{"formula": "TiHg₁₀Ge₄Te₂₀", "sg": "I-4", "case": "(001) surface", "xc": "r2SCAN+rVV10", "surface energy [J/m2]": 0.3}
{"formula": "Ti2Fe4GeSi", "sg": "P4/mmm", "case": "(100) surface, no spin", "xc": "GGA-PBEsol", "surface energy [J/m2]": 3.2}